Simulation summary

With DFT-LDA, we obtain for Sb substituting for S in VS2 (P-3m1) (12.5% Sb) a near-Fermi-level density of states (DOS, window half-width ≈ 0.4 eV) of 0.648 states/eV per atom, a total spin magnetic moment of the cell of 0.000 μ_B and a highest spin moment of any atom of 0.000 μ_B.
Calculations on the Bi_Nb defect in trigonal NbWSe4 (P-3m1) (with 16.7% bismuth) with DFT-LDA yield a near-Fermi-level density of states (DOS, window half-width ≈ 0.4 eV) of 0.348 states/eV per atom.